Within r²SCAN, Zn<sub>5</sub>AgNi<sub>2</sub>Mg<sub>2</sub> [P4/mbm, tetragonal] is found to have a wavelength of the dip in R(λ) of 520 nm and a dip reflectance of 58 %.
Within r2SCAN+rVV10, NpDy<sub>2</sub>Cs<sub>2</sub>S<sub>6</sub> [C2/m, monoclinic] is found to have a net moment of the non-4f electrons of 0.00 μB per formula unit.
Within r²SCAN, Al<sub>2</sub>CoZr<sub>3</sub>C [Fd-3m, cubic] is found to have an elastic tensor component C<sub>11</sub> of 297 GPa, an elastic tensor component C<sub>12</sub> of 92.0 GPa and an elastic tensor component C<sub>44</sub> of 107 GPa.
Th6Mn23-type Fe<sub>23</sub>Lu<sub>6</sub> was studied in r²SCAN, where its electric field gradient V<sub>zz</sub> at Lu equals 15.9 ×10²¹ V/m², its asymmetry parameter of the electric field gradient at Lu equals 0.00, its abs(C<sub>Q</sub>) for Lu equals 1340 MHz and its highest ν<sub>NQR</sub>(Lu) equals 287 MHz.
Within r²SCAN, CoZr<sub>3</sub>Si<sub>3</sub> [C2/m, monoclinic] is found to have an elastic tensor component C<sub>11</sub> of 306 GPa, an elastic tensor component C<sub>12</sub> of 109 GPa, an elastic tensor component C<sub>13</sub> of 71.2 GPa, an elastic tensor component C<sub>22</sub> of 249 GPa, an elastic tensor component C<sub>23</sub> of 99.8 GPa and an elastic tensor component C<sub>33</sub> of 294 GPa.
Within r2SCAN+rVV10, C<sub>8</sub>H<sub>10</sub>MnN<sub>12</sub> [P-1, triclinic] is found to have an elastic tensor component C<sub>45</sub> of -8.0 GPa, an elastic tensor component C<sub>46</sub> of -0.4 GPa and an elastic tensor component C<sub>56</sub> of 0.6 GPa.
Ga<sub>2</sub>PtRhSr [P4/nmm, tetragonal] was studied in r²SCAN, where its average Bader volume per Sr atom equals 17.7 Å³, its average Bader volume per Rh atom equals 21.3 Å³, its average Bader volume per Pt atom equals 27.5 Å³ and its average Bader volume per Ga atom equals 15.1 Å³.
MgNi6In5 [Immm] was studied in r²SCAN, where its DOS at E<sub>F</sub> equals 0.45 per eV per atom.
ScMnKS<sub>3</sub> [Cmcm, orthorhombic] was studied in r2SCAN + SOC, where its magnetic anisotropy energy density equals 0.063 MJ/m³ and its magnetocrystalline anisotropy energy equals 0.055 meV per magnetic atom.
Within r²SCAN, AuPt<sub>2</sub>Y [I4/mmm, tetragonal] is found to have a formation energy from the elements of -0.91 eV/atom.
In<sub>2</sub>ScY<sub>2</sub> [Immm, orthorhombic] was studied in r²SCAN, where its saturation magnetisation μ_0M_s equals 0.10 T and its spin polarization ratio at the Fermi level equals 53 %.
Zn<sub>2</sub>CuHf [Cmcm, orthorhombic] was studied in r²SCAN, where its number of 5d electrons per hafnium atom in filled states equals 3.5, its barycentre of the filled part of the Hf 5d band referenced to the Fermi energy equals -2.18 eV, its number of 3d electrons per copper atom in filled states equals 9.7, its barycentre of the filled part of the Cu 3d band referenced to the Fermi energy equals -3.40 eV, its number of 3d electrons per zinc atom in filled states equals 9.9 and its barycentre of the filled part of the Zn 3d band referenced to the Fermi energy equals -7.44 eV.
Within r²SCAN, PtPd<sub>2</sub>Mg<sub>3</sub> [P-3m1, trigonal] is found to have a DOS at E<sub>F</sub> of 0.33 per eV per atom.
Within HSE06, Ra<sub>2</sub>OIF [C2/m, monoclinic] is found to have a calculated smallest direct gap of 3.97 eV, a calculated band-gap energy (incl. SOC) of 3.70 eV and a calculated direct band gap with SOC of 3.91 eV.
Sn<sub>5</sub>Ni<sub>5</sub>TaTi<sub>4</sub> [R3m, rhombohedral] was studied in r²SCAN, where its bulk modulus B equals 142 GPa.
Within HSE06, CuCaGe<sub>2</sub>O<sub>6</sub> [C2/c, monoclinic] is found to have a calculated bandgap energy of 3.45 eV.
Within r²SCAN, Dy5Mg24 [I-43m] is found to have an abs. cross section per particle volume (small sphere in water, 400–700 nm) of 14 μm²/μm³ and an abs. cross section per particle volume (small sphere in water, 700–1350 nm) of 3.6 μm²/μm³.
Within r²SCAN, Hf2Ru5SiB2 [P4/mbm] is found to have a number of 2p electrons per boron atom in filled states of 2.4 and a barycentre of the filled part of the B 2p band referenced to the Fermi energy of -4.19 eV.
PuCu<sub>2</sub>Ra<sub>2</sub>Se<sub>5</sub> [C2/m, monoclinic] was studied in HSE06, where its calculated smallest direct gap equals 0.31 eV.
GaIn<sub>3</sub>La<sub>4</sub> [P4/mmm, tetragonal] was studied in r²SCAN, where its interband contribution to ε<sub>2</sub> at 3 eV equals 9.5 and its interband contribution to ε<sub>2</sub> at 5 eV equals 5.7.
Within r²SCAN, CuRuNi<sub>2</sub> [P4/mmm, tetragonal] is found to have a magnetic moment on the nickel atom of 0.39 Bohr magnetons and a magnetic moment on the ruthenium atom of 0.36 Bohr magnetons.
CeK<sub>2</sub>Si<sub>6</sub>O<sub>15</sub> [C2/c, monoclinic] was studied in r²SCAN, where its NN Si–O separation equals 1.59 angstrom, its NN Ce–O separation equals 2.20 angstrom and its NN K–O separation equals 2.73 angstrom.
corundum-type Co<sub>2</sub>O<sub>3</sub> was studied in r2SCAN+U, where its Bader partial charge averaged over Co sites equals 1.52 e and its Bader partial charge averaged over O sites equals -1.02 e.
NpTlCl<sub>6</sub> [P-31c, trigonal] was studied in r2SCAN+rVV10, where its conduction-band effective mass equals 6.70 m_0.